First-principles data

Q: What does r2SCAN+rVV10 give for RbGeBr3 (rubidium germanium bromide) (Pna2_1)?
A: The calculated least direct gap is 2.12 eV.